Calculated properties

Formula; Symmetry; Theory; Remark; Mean AM spin splitting at the HSE06 level [eV]
ferrous chromate; No. 109; a test of r²SCAN+U's magnetic order (no splitting calculated); -; 0.000
Mg4Co2GeO8; No. 139; a study of an altermagnet's splitting in HSE06 (with r²SCAN+U's k-mesh correction); from a coarse k-mesh; 0.074
rutile-type vanadium difluoride; -; a test of r²SCAN+U+rVV10's magnetic order (no splitting calculated); -; 0.000
LiFeO2; Pnnm; a study of an altermagnet's splitting in HSE06 (with r²SCAN's k-mesh correction); from a coarse k-mesh; 0.161
Mn2ClF3; No. 44; a study of an altermagnet's splitting in HSE06 (with r²SCAN+U's k-mesh correction); from a coarse k-mesh; 0.046
RuNbO4; No. 109; a test of r²SCAN's magnetic order (no splitting calculated); -; 0.000
manganese(IV) oxide; No. 84; a study of an altermagnet's splitting in HSE06 (with r²SCAN's k-mesh correction); -; 0.036
BiVO3; No. 14; a study of an altermagnet's splitting in HSE06 (with r²SCAN+U's k-mesh correction); from a coarse k-mesh; 0.043
manganese orthotitanate; No. 70; a study of an altermagnet's splitting in HSE06 (with r²SCAN+U's k-mesh correction); from a coarse k-mesh; 0.156
RbScI3; P63/mmc; a test of r²SCAN+rVV10's magnetic order (no splitting calculated); -; 0.000
CuSnF6; No. 2; a test of r²SCAN's magnetic order (no splitting calculated); -; 0.000
MnThO3; No. 62; a study of an altermagnet's splitting in HSE06 (with r²SCAN+U's k-mesh correction); from a coarse k-mesh; 0.009
iron monoxide; No. 131; a study of an altermagnet's splitting in HSE06 (with r²SCAN+U's k-mesh correction); from a coarse k-mesh; 0.904
tetragonal cupric chromite; No. 141; a study of an altermagnet's splitting in HSE06 (with r²SCAN's k-mesh correction); -; 0.040
CuPd2F6; No. 136; a study of an altermagnet's splitting in HSE06 (with r²SCAN's k-mesh correction); from a coarse k-mesh; 0.052
VClF2; No. 136; a test of r²SCAN's magnetic order (no splitting calculated); -; 0.000
Cs2ZnCo2Se4; No. 134; a study of an altermagnet's splitting in HSE06 (with r²SCAN+rVV10's k-mesh correction); from a coarse k-mesh; 0.075
CsMn2AsTe; I4mm; a study of an altermagnet's splitting in HSE06 (with r²SCAN+rVV10's k-mesh correction); -; 0.347
1T-vanadous chloride; -; a test of r²SCAN+U+rVV10's magnetic order (no splitting calculated); -; 0.000
TlCuCrF6; No. 15; a test of r²SCAN+rVV10's magnetic order (no splitting calculated); -; 0.000
Rb2FeCrBr6; Cc; a test of r²SCAN+U+rVV10's magnetic order (no splitting calculated); -; 0.000
Sr2ErRuO6; P21/c; a study of an altermagnet's splitting in HSE06 (with r²SCAN's k-mesh correction); from a coarse k-mesh; 0.017
CaMnBr4; No. 43; a study of an altermagnet's splitting in HSE06 (with r²SCAN+U+rVV10's k-mesh correction); -; 0.035
W2Cl7; C2; a test of r²SCAN+U+rVV10's magnetic order (no splitting calculated); -; 0.000